Simulation summary

Pd<sub>2</sub>Pb<sub>3</sub> in #194 was studied in r2SCAN, where its volume equals 24.1 A^3/atom. KNi<sub>2</sub>S<sub>3</sub> in #166 was studied in r2SCAN, of the electrons alone, at long wavelengths, where its birefringence magnitude equals 1.663. KCuO in #139 was studied in r2SCAN, where its enthalpy of formation equals -1.09 eV per atom. BaGaH<sub>5</sub> in #31 was studied in HSE06, where its calculated smallest direct band-gap energy E<sub>g</sub>,dir equals 4.52 eV. Rb<sub>2</sub>AuF in #140 was studied in r2SCAN+rVV10, where its volume equals 29.3 A^3/atom. Within r2SCAN, V<sub>6</sub>RhSi in #200 is found to have an inverse absorption coefficient α⁻¹ at 30.4 nm from time-dependent density functional theory of 19.9 nm, an inverse absorption coefficient α⁻¹ at 58.4 nm from time-dependent density functional theory of 8.4 nm, a reflectance at a wavelength of 30.4 nm from time-dependent density functional theory of 0.38 % and a reflectance at a wavelength of 58.4 nm from time-dependent density functional theory of 22.5 %. Within r2SCAN, LiMgPtGe in #216 is found to have a volume of 14.9 A^3/atom. LiBaP in P4/nmm was studied in r2SCAN, where its enthalpy of formation equals -1.11 eV per atom. ScAgH in P4/nmm was studied in r2SCAN, where its mass per unit volume equals 6.20 g cm⁻³, its formation energy with respect to competing phases equals 25 meV atom⁻¹, its atomization energy per atom equals 3.57 eV per atom and its total DOS at the Fermi energy equals 0.35 per eV per atom. Within r2SCAN, K2LaO(AsO4) in Ima2 is found to have a mass per unit volume of 4.14 g cm⁻³ and an atomization energy per atom of 4.85 eV per atom. Within r2SCAN, Nb2O5 in C2 is found to have a static dielectric constant κ of 35.7. Measurements on Nb2O5 (amorphous) find a static permittivity of 41.4 (ac value). Within r2SCAN+rVV10, Ag<sub>3</sub>InSe<sub>2</sub>I<sub>2</sub> in #115 is found to have a volume of 30.7 A^3/atom. Within r2SCAN, AuFe3N in Pm-3m is found to have a volume of 11.7 A^3/atom. Within r2SCAN, BaPt<sub>2</sub>In<sub>2</sub> in #139 is found to have a planar-surface α<sub>s</sub> of 38 %, a localized surface plasmon resonance quality factor −ε<sub>1</sub>/ε<sub>2</sub> at 633 nm of 0.67, an optical reflectance for 633 nm light of 57 %, a T<sub>vis</sub> (daylight, 10 nm thick film) of 42 %, a variation of reflectance R with polarisation at 633 nm of 23 points and an average interband ε<sub>2</sub> from 800 to 2500 nm of 27.6. Sn<sub>2</sub>(SO<sub>4</sub>)F<sub>2</sub> in #3 was studied in r2SCAN+rVV10, where its volume equals 15.1 A^3/atom. CsNbWN4 in P63 was studied in r2SCAN, where its enthalpy of formation equals -0.81 eV per atom. Within r2SCAN+rVV10, Na2AlO2 in R-3m is found to have a magnetic moment of 0.00 μ_B/atom. BaBr2F in Cmce was studied in r2SCAN+rVV10, where its calculated band gap equals 2.27 eV. Within r2SCAN+D4, SbO(OH) in #36 is found to have a mass per unit volume of 4.41 g cm⁻³ and a formation energy with respect to competing phases of 177 meV atom⁻¹. Within r2SCAN, Sn3Sb5 in R-3m is found to have a volume of 30.0 A^3/atom. orthorhombic GeSe was studied in vdW-DF-cx, where its mass per unit volume equals 5.61 g cm⁻³ and its formation energy with respect to competing phases equals 8 meV atom⁻¹. When GeSe (Pnma) is measured, the density is 5.52 g/cm³ (orthorhombic). KTlTe<sub>2</sub> in #166 was studied in HSE06, where its calculated band gap equals 0.14 eV. Cs<sub>3</sub>LaI<sub>4</sub>Br<sub>2</sub> in #14 was studied in r2SCAN, where its clamped-ion dielectric permittivity ε(∞) equals 2.97. Within r2SCAN, CaMg<sub>4</sub>In<sub>5</sub> in #83 is found to have a magnetic moment of 0.00 μ_B/atom.